{"formula": "HgCd₃Te₄", "sg": "P4̄3m", "case": "(331) slab", "xc": "r2SCAN+rVV10", "surface energy γ [J m-2]": 0.42}
{"formula": "La4GeN2", "sg": "Cmcm", "case": "(010) surface", "xc": "r2SCAN", "surface energy γ [J m-2]": 0.69}
{"formula": "IrSn₃", "sg": "Cmce", "case": "(401) slab", "xc": "r2SCAN", "surface energy γ [J m-2]": 0.85}
{"formula": "Rb2BaAu4", "sg": "I-42d", "case": "(100) surface", "xc": "r2SCAN", "surface energy γ [J m-2]": 0.29}
{"formula": "B₁₄As₃P₁₁", "sg": "P3m1", "case": "(112̄0) slab", "xc": "r2SCAN+rVV10", "surface energy γ [J m-2]": 1.77}
{"formula": "full-Heusler Fe₂VAl", "case": "(331) slab, without spin polarization", "xc": "r2SCAN", "surface energy γ [J m-2]": 3.64}
{"formula": "NiIrGa₃", "sg": "P3m1", "case": "(101̄0) slab, without spin polarization", "xc": "r2SCAN+rVV10", "surface energy γ [J m-2]": 1.53}
{"formula": "Al3MoO6", "sg": "R-3", "case": "(10-14) surface", "xc": "r2SCAN+U", "surface energy γ [J m-2]": 1.73}
{"formula": "RuBe₈Ge₇P₁₆", "sg": "P4̄", "case": "(201) slab", "xc": "r2SCAN", "remark": "may be polar", "surface energy γ [J m-2]": 1.24}
{"formula": "Mg8TcSn7Sb16", "sg": "P-4", "case": "(102) surface", "xc": "r2SCAN+rVV10", "remark": "may be polar", "surface energy γ [J m-2]": 0.63}
{"formula": "Ca₃Sc₄O₉", "sg": "C2/m", "case": "(001) slab", "xc": "r2SCAN", "surface energy γ [J m-2]": 1.26}
{"formula": "MgCu2Si2", "sg": "I4/mmm", "case": "(112) surface", "xc": "PBEsol", "surface energy γ [J m-2]": 1.14}
{"formula": "Mg₃Zn₈SnTe₁₂", "sg": "P1", "case": "(133̄) slab", "xc": "r2SCAN", "surface energy γ [J m-2]": 0.26}
{"formula": "Ti₁₇N₁₈", "sg": "P3m1", "case": "(0001) slab", "xc": "r2SCAN+rVV10", "surface energy γ [J m-2]": 0.81}
{"formula": "Y₂Ti₃O₇S₂", "sg": "Amm2", "case": "(011) slab", "xc": "r2SCAN", "surface energy γ [J m-2]": 1.06}
{"formula": "PdGe₆₄", "sg": "R3̄m", "case": "(022̄1) slab", "xc": "r2SCAN", "surface energy γ [J m-2]": 1.07}
{"formula": "Y₃Pd₃Ga₈", "sg": "Immm", "case": "(011) slab", "xc": "r2SCAN", "surface energy γ [J m-2]": 1.34}
{"formula": "Ni(HNO₃)(NO₃)₂", "sg": "Pc", "case": "(100) slab", "xc": "r2SCAN+U+rVV10", "surface energy γ [J m-2]": 0.08}
{"formula": "Nb₂WB₂", "sg": "P4/mbm", "case": "(100) slab", "xc": "r2SCAN", "surface energy γ [J m-2]": 3.76}
{"formula": "Rb2GeBr4", "sg": "Pnma", "case": "(010) surface", "xc": "r2SCAN", "surface energy γ [J m-2]": 0.08}
{"formula": "La₅Al₃Ti₃O₁₈", "sg": "P1̄", "case": "(11̄0) slab", "xc": "r2SCAN", "surface energy γ [J m-2]": 1.31}
{"formula": "orthorhombic perovskite sodium metatantalate", "sg": "Pnma", "case": "(110) slab", "xc": "r2SCAN", "surface energy γ [J m-2]": 1.10}
{"formula": "MgIr2", "sg": "P63/mmc", "case": "(20-21) surface", "xc": "r2SCAN", "surface energy γ [J m-2]": 2.07}
{"formula": "Ra₃SnO", "sg": "P6₃/mmc", "case": "(101̄1) slab", "xc": "r2SCAN", "remark": "may be polar", "surface energy γ [J m-2]": 0.43}